Calculated properties

Crystal, Space group, Case, Functional, Remark, Result
Pd8AuIn2, Immm, "(001) surface, 18.0 Å film", r²SCAN, -, density of states within about 0.2 eV of the Fermi level 0.587 states/eV per atom
(100)-oriented monoclinic Rh₂Pt₅ surface, #12, 8.6 Å slab, GGA-PBEsol, -, work function 5.08 eV
ilmenite-type zinc metatitanate, #148, "Na substitutional on Ti, site fraction 1/8", r2SCAN+D3(BJ), -, net spin moment of the cell 3 μB; largest spin moment on one atom 0.479 μB
(101̄0)-oriented hexagonal Hf₃Zr₃GaBi₂ surface, #189, 13.2 Å slab, HSE, doubtful: it includes the strain energy of another functional's geometry, surface energy 1.56 J/m²
orthorhombic Bi₃InSe₆, #36, -, r²SCAN, -, energy of formation -0.42 eV per atom
(001)-oriented orthorhombic NdCoGe₂ surface, #63, 4.1 Å slab, GGA-PBEsol, -, work function 3.64 eV
Mg5ZnS5Se, R3, -, MACE-MPA-0 (machine-learned potential), -, elastic Debye temperature 328.7 K
tetragonal Hf₄Zr₃C₂N₅, #107, "O substitutional on C (next to 6 Hf), with 10% oxygen", r2SCAN+D3(BJ)-ATM, -, density of states within about 0.4 eV of the Fermi level 0.273 states/eV per atom
monoclinic SrCaPd₆Ga, #8, -, r2SCAN+rVV10, -, volume 18.3 Å³ per atom
(100)-oriented monoclinic Au₅Cu₄Ga₂ surface, #12, 8.5 Å slab, HSE, -, calculated band gap 0.00 eV
(101̄0)-oriented trigonal MnFe surface, #164, 8.5 Å slab, MEAM (force field), -, surface energy 1.75 J/m²
Sc₄PdIn₃, -, "(110) film, ~9 Å thick, indexed on the ordered crystal's axes, outermost In replaced by Tl", HSE12s, -, calculated band gap 0.00 eV
(100)-oriented monoclinic PtPd₅ surface, #12, 9.0 Å slab, LDA, -, density of states within about 0.2 eV of the Fermi level 2.224 states/eV per atom
(101̄0)-oriented hexagonal Nb₂PtGa₃ surface, #194, 4.5 Å slab, PET-MAD-S 1.6 (machine-learned potential), -, surface energy 1.77 J/m²
tetragonal V₅RuSi₂, #115, "neutral vanadium vacancy (site 2 of 2), 32-atom cell, μi = μi(pure element)", PET-OMat-S (machine-learned potential), -, defect formation energy 2.47 eV
LaBi3Fe4O12, Pm, "neutral Fe-on-Bi antisite (site 2 of 3), 40-atom cell", PBEsol+DMFT, -, largest lasting moment of a d shell in the paramagnet 4.778 μB; largest instantaneous moment of a d shell 4.799 μB
Ta4Ir4Al7Pb, Fmm2, close pair, HSE, -, density of states within about 0.4 eV of the Fermi level 0.251 states/eV per atom
Ca3SnF2, Cmcm, "Na substituting for Ca (4-fold site), 1 in 12", GGA-PBEsol, -, net spin moment of the cell 0.941 μB; largest spin moment on one atom 0.112 μB
ilmenite-type magnesium metagermanate, #148, "Cu substitutional on Mg, site fraction 1/8", HSE, -, calculated gap between filled and empty levels 3.200 eV; net spin moment of the cell 1 μB; largest spin moment on one atom 0.801 μB
(001)-oriented tetragonal Ti₂Nb surface, #139, 4.4 Å slab, r²SCAN, -, density of states within about 0.2 eV of the Fermi level 1.953 states/eV per atom
cubic Ba₂MgSeO₆, #225, "neutral Mg vacancy, 40-site supercell", WC, "doubtful: the moment doesn't fit the electron count, so bands are partly filled on this k-mesh", net spin moment of the cell 0.659 μB; largest spin moment on one atom 0.042 μB
CaMnFeSi2, I-4m2, -, GGA-PBEsol, -, volume 15.2 Å³ per atom
P₂WO₈, -, sheet, HSE, -, ionization potential 10.95 eV
Rb2MoO2S2, C2/c, "(001) surface, 12.7 Å film", LDA, -, electron affinity 3.48 eV